Simulation summary

Compound	Space group	Theory	Mean Bader basin volume V_Bader of Sr [Å3]	Mean Bader basin volume V_Bader of Fe [Å3]	Mean Bader basin volume V_Bader of Os [Å3]	Mean Bader basin volume V_Bader of O [Å3]
cubic Sr₂FeOsO₆	Fm-3m	r²SCAN+U	15.8	7.2	10.2	12.2